a hydrogen-like model (on r2SCAN+rVV10's band mass) gives Tl on Se's site in TlScZrSe5 in Cmcm (remark: a hydrogen-like estimate) a depth of the defect donor level from the conduction band edge (HSE06 hybrid functional) of 0.03 eV and a HSE06 trap depth of the deepest defect level, relative to the nearest band edge of 0.03 eV.
the study of a defect in HSE06 (with r2SCAN's lattice and size correction) gives a La-on-Ba substitution (La<sub>Ba</sub>) in Ba<sub>2</sub>Ti<sub>3</sub>O<sub>8</sub> in C2/m a depth of the defect donor level from the conduction band edge (HSE06 hybrid functional) of 0.82 eV and a HSE06 trap depth of the deepest defect level, relative to the nearest band edge of 0.94 eV.
the study of a defect in HSE06 (with r2SCAN+rVV10's lattice and size correction) predicts that Bi on Zn's site in CdZn4Te4Se in Imm2 has a depth of the defect donor level from the conduction band edge (HSE06 hybrid functional) of 0.50 eV, a defect acceptor ionization energy E<sub>A</sub> − E<sub>V</sub> calculated with HSE06 of 1.84 eV and a HSE06 trap depth of the deepest defect level, relative to the nearest band edge of 0.50 eV.
the study of a defect in HSE06 (on r2SCAN's structures) gives V on Bi's site in LuBiO4 in P2/c a depth of the defect donor level from the conduction band edge (HSE06 hybrid functional) of 0.78 eV and a HSE06 trap depth of the deepest defect level, relative to the nearest band edge of 0.78 eV.
the study of a defect in HSE06 (with r2SCAN's lattice and size correction) predicts that F on O's site in Ba2Nb2O7 in C2/m has a depth of the defect donor level from the conduction band edge (HSE06 hybrid functional) of 1.46 eV, a defect acceptor ionization energy E<sub>A</sub> − E<sub>V</sub> calculated with HSE06 of 5.16 eV and a HSE06 trap depth of the deepest defect level, relative to the nearest band edge of 1.46 eV.
a hydrogen-like model (on r2SCAN+rVV10's band mass) predicts that a Pb-on-In substitution (Pb<sub>In</sub>) in BiIn<sub>3</sub>S<sub>4</sub> in Cc (remark: a hydrogen-like estimate) has a depth of the defect donor level from the conduction band edge (HSE06 hybrid functional) of 0.01 eV and a HSE06 trap depth of the deepest defect level, relative to the nearest band edge of 0.01 eV.
the study of a defect in HSE06 (with r2SCAN's lattice and size correction) gives a B-on-Be substitution (B<sub>Be</sub>) in CdBeSe<sub>2</sub> in Pna2<sub>1</sub> a depth of the defect donor level from the conduction band edge (HSE06 hybrid functional) of 0.31 eV, a defect acceptor ionization energy E<sub>A</sub> − E<sub>V</sub> calculated with HSE06 of 2.51 eV and a HSE06 trap depth of the deepest defect level, relative to the nearest band edge of 0.31 eV.
the study of a defect in HSE06 (with r2SCAN's lattice and size correction) predicts that a Ge-on-Zn substitution (Ge<sub>Zn</sub>) in MgZn<sub>7</sub>Se<sub>8</sub> in F-43m has a depth of the defect donor level from the conduction band edge (HSE06 hybrid functional) of 1.15 eV and a HSE06 trap depth of the deepest defect level, relative to the nearest band edge of 1.15 eV.
the study of a defect in HSE06 (with r2SCAN's lattice and size correction) predicts that a Mo-on-Zn substitution (Mo<sub>Zn</sub>) in MgZnSeS in P3m1 has a depth of the defect donor level from the conduction band edge (HSE06 hybrid functional) of 0.87 eV, a defect acceptor ionization energy E<sub>A</sub> − E<sub>V</sub> calculated with HSE06 of 2.20 eV and a HSE06 trap depth of the deepest defect level, relative to the nearest band edge of 0.93 eV.
the study of a defect in HSE06 (with r2SCAN's lattice and size correction) gives a Sb-on-Mg substitution (Sb<sub>Mg</sub>) in Mg<sub>5</sub>CdS<sub>6</sub> in C2/m a depth of the defect donor level from the conduction band edge (HSE06 hybrid functional) of 0.08 eV, a defect acceptor ionization energy E<sub>A</sub> − E<sub>V</sub> calculated with HSE06 of 2.99 eV and a HSE06 trap depth of the deepest defect level, relative to the nearest band edge of 0.50 eV.
the study of a defect in HSE06 (with r2SCAN's lattice and size correction) gives interstitial Be in β-Si3N4 in P63/m a depth of the defect donor level from the conduction band edge (HSE06 hybrid functional) of 1.49 eV, a defect acceptor ionization energy E<sub>A</sub> − E<sub>V</sub> calculated with HSE06 of 4.92 eV and a HSE06 trap depth of the deepest defect level, relative to the nearest band edge of 2.79 eV.
the study of a defect in HSE06 (with r2SCAN's lattice and size correction) predicts that an interstitial F atom (F<sub>i</sub>) in Pb<sub>8</sub>Zr<sub>5</sub>Ti<sub>3</sub>O<sub>24</sub> in Pm has a depth of the defect donor level from the conduction band edge (HSE06 hybrid functional) of 2.87 eV, a defect acceptor ionization energy E<sub>A</sub> − E<sub>V</sub> calculated with HSE06 of 0.80 eV and a HSE06 trap depth of the deepest defect level, relative to the nearest band edge of 0.80 eV.
the study of a defect in HSE06 (with r2SCAN's lattice and size correction) predicts that an interstitial N atom (N<sub>i</sub>) in In<sub>6</sub>WO<sub>12</sub> in R-3 has a depth of the defect donor level from the conduction band edge (HSE06 hybrid functional) of 1.37 eV, a defect acceptor ionization energy E<sub>A</sub> − E<sub>V</sub> calculated with HSE06 of 2.46 eV and a HSE06 trap depth of the deepest defect level, relative to the nearest band edge of 1.53 eV.
a hydrogen-like model (on r2SCAN's band mass) gives a Zr-on-In substitution (Zr<sub>In</sub>) in In<sub>2</sub>S<sub>3</sub> in I4<sub>1</sub>/amd (remark: a hydrogen-like estimate) a depth of the defect donor level from the conduction band edge (HSE06 hybrid functional) of 0.02 eV and a HSE06 trap depth of the deepest defect level, relative to the nearest band edge of 0.02 eV.
the study of a defect in HSE06 (with r2SCAN's lattice and size correction) gives a Sn-on-Ca substitution (Sn<sub>Ca</sub>) in layered perovskite Ca<sub>3</sub>Ti<sub>2</sub>O<sub>7</sub> a depth of the defect donor level from the conduction band edge (HSE06 hybrid functional) of 0.62 eV and a HSE06 trap depth of the deepest defect level, relative to the nearest band edge of 0.62 eV.
the study of a defect in HSE06 (with r2SCAN's lattice and size correction) predicts that a Zr-on-Hf substitution (Zr<sub>Hf</sub>) in m-HfO<sub>2</sub> has a depth of the defect donor level from the conduction band edge (HSE06 hybrid functional) of 5.28 eV, a defect acceptor ionization energy E<sub>A</sub> − E<sub>V</sub> calculated with HSE06 of 5.49 eV and a HSE06 trap depth of the deepest defect level, relative to the nearest band edge of 0.44 eV.
the study of a defect in HSE06 (with r2SCAN+rVV10's lattice and size correction) gives an Y-on-Na substitution (Y<sub>Na</sub>) in CsNa<sub>2</sub>AuS<sub>2</sub> in Pnnm a depth of the defect donor level from the conduction band edge (HSE06 hybrid functional) of 1.07 eV and a HSE06 trap depth of the deepest defect level, relative to the nearest band edge of 1.07 eV.
the study of a defect in HSE06 (with r2SCAN's lattice and size correction) gives a Sb-on-Zr substitution (Sb<sub>Zr</sub>) in Er<sub>4</sub>Zr<sub>3</sub>O<sub>12</sub> in P-1 (remark: 4f levels left out) a depth of the defect donor level from the conduction band edge (HSE06 hybrid functional) of 2.33 eV, a defect acceptor ionization energy E<sub>A</sub> − E<sub>V</sub> calculated with HSE06 of 3.55 eV and a HSE06 trap depth of the deepest defect level, relative to the nearest band edge of 2.33 eV.
a hydrogen-like model (on r2SCAN's band mass) predicts that an interstitial Co atom (Co<sub>i</sub>) in cubic perovskite SrTiO<sub>3</sub> (remark: a hydrogen-like estimate) has a depth of the defect donor level from the conduction band edge (HSE06 hybrid functional) of 0.00 eV.
the study of a defect in HSE06 (with r2SCAN's lattice and size correction) predicts that a Zn-on-Na substitution (Zn<sub>Na</sub>) in Na<sub>3</sub>ErV<sub>2</sub>O<sub>8</sub> in P2<sub>1</sub>/c (remark: 4f levels left out) has a depth of the defect donor level from the conduction band edge (HSE06 hybrid functional) of 1.31 eV, a defect acceptor ionization energy E<sub>A</sub> − E<sub>V</sub> calculated with HSE06 of 4.09 eV and a HSE06 trap depth of the deepest defect level, relative to the nearest band edge of 1.31 eV.
the study of a defect in HSE06 (with r2SCAN's lattice and size correction) predicts that a Lu-on-Ba substitution (Lu<sub>Ba</sub>) in Ba<sub>3</sub>W<sub>2</sub>O<sub>9</sub> in R-3c has a depth of the defect donor level from the conduction band edge (HSE06 hybrid functional) of 1.20 eV, a defect acceptor ionization energy E<sub>A</sub> − E<sub>V</sub> calculated with HSE06 of 3.92 eV and a HSE06 trap depth of the deepest defect level, relative to the nearest band edge of 1.20 eV.
the study of a defect in HSE06 (with r2SCAN's lattice and size correction) gives an I-on-O substitution (I<sub>O</sub>) in monoclinic ZrO<sub>2</sub> in P2<sub>1</sub>/c a depth of the defect donor level from the conduction band edge (HSE06 hybrid functional) of 0.57 eV and a HSE06 trap depth of the deepest defect level, relative to the nearest band edge of 0.57 eV.
the study of a defect in HSE06 (with r2SCAN+rVV10's lattice and size correction) gives a Bi-on-Mg substitution (Bi<sub>Mg</sub>) in Mg<sub>2</sub>CdZnSe<sub>4</sub> in I-42m a depth of the defect donor level from the conduction band edge (HSE06 hybrid functional) of 0.43 eV and a HSE06 trap depth of the deepest defect level, relative to the nearest band edge of 0.43 eV.
the study of a defect in HSE06 (with r2SCAN+rVV10's lattice and size correction) predicts that a Bi-on-Sn substitution (Bi<sub>Sn</sub>) in ZrSnO<sub>3</sub> in R-3 has a depth of the defect donor level from the conduction band edge (HSE06 hybrid functional) of 1.12 eV, a defect acceptor ionization energy E<sub>A</sub> − E<sub>V</sub> calculated with HSE06 of 1.86 eV and a HSE06 trap depth of the deepest defect level, relative to the nearest band edge of 1.12 eV.
the study of a defect in HSE06 (with r2SCAN's lattice and size correction) gives a Cr-on-Nb substitution (Cr<sub>Nb</sub>) in LiNb<sub>3</sub>O<sub>8</sub> in P2<sub>1</sub>/c a depth of the defect donor level from the conduction band edge (HSE06 hybrid functional) of 3.16 eV, a defect acceptor ionization energy E<sub>A</sub> − E<sub>V</sub> calculated with HSE06 of 2.08 eV and a HSE06 trap depth of the deepest defect level, relative to the nearest band edge of 2.22 eV.
a hydrogen-like model (on r2SCAN+rVV10's band mass) predicts that a Cl-on-S substitution (Cl<sub>S</sub>) in Sr<sub>2</sub>SBr<sub>2</sub> in P-3m1 (remark: a hydrogen-like estimate) has a depth of the defect donor level from the conduction band edge (HSE06 hybrid functional) of 0.19 eV and a HSE06 trap depth of the deepest defect level, relative to the nearest band edge of 0.19 eV.
the study of a defect in HSE06 (with r2SCAN+rVV10's lattice and size correction) gives the Sc vacancy (V<sub>Sc</sub>) in Sc<sub>2</sub>Te<sub>3</sub> in Fddd a depth of the defect donor level from the conduction band edge (HSE06 hybrid functional) of 0.57 eV and a defect acceptor ionization energy E<sub>A</sub> − E<sub>V</sub> calculated with HSE06 of 0.03 eV.
the study of a defect in HSE06 (with r2SCAN+rVV10's lattice and size correction) predicts that an Ag-on-Mg substitution (Ag<sub>Mg</sub>) in Mg<sub>4</sub>Se<sub>3</sub>S in R3m has a depth of the defect donor level from the conduction band edge (HSE06 hybrid functional) of 3.38 eV, a defect acceptor ionization energy E<sub>A</sub> − E<sub>V</sub> calculated with HSE06 of 1.08 eV and a HSE06 trap depth of the deepest defect level, relative to the nearest band edge of 1.08 eV.
the study of a defect in HSE06 (with r2SCAN's lattice and size correction) gives interstitial Ni in Ho3ONSe2 in C2/m (remark: 4f levels left out) a depth of the defect donor level from the conduction band edge (HSE06 hybrid functional) of 1.30 eV and a HSE06 trap depth of the deepest defect level, relative to the nearest band edge of 1.30 eV.
the study of a defect in HSE06 (with r2SCAN's lattice and size correction) gives a K-on-Ca substitution (K<sub>Ca</sub>) in calcium-ferrite-type CaGa<sub>2</sub>O<sub>4</sub> in Pnma a depth of the defect donor level from the conduction band edge (HSE06 hybrid functional) of 3.96 eV, a defect acceptor ionization energy E<sub>A</sub> − E<sub>V</sub> calculated with HSE06 of 1.13 eV and a HSE06 trap depth of the deepest defect level, relative to the nearest band edge of 1.13 eV.
the study of a defect in HSE06 (with r2SCAN's lattice and size correction) gives a Cl-on-P substitution (Cl<sub>P</sub>) in Be<sub>2</sub>Sn<sub>2</sub>AsP<sub>3</sub> in C2 a depth of the defect donor level from the conduction band edge (HSE06 hybrid functional) of 1.07 eV, a defect acceptor ionization energy E<sub>A</sub> − E<sub>V</sub> calculated with HSE06 of 1.12 eV and a HSE06 trap depth of the deepest defect level, relative to the nearest band edge of 0.40 eV.
the study of a defect in HSE06 (with r2SCAN+rVV10's lattice and size correction) predicts that Te on Cd's site in Cd3Te2Se in Cc has a depth of the defect donor level from the conduction band edge (HSE06 hybrid functional) of 0.89 eV and a HSE06 trap depth of the deepest defect level, relative to the nearest band edge of 0.58 eV.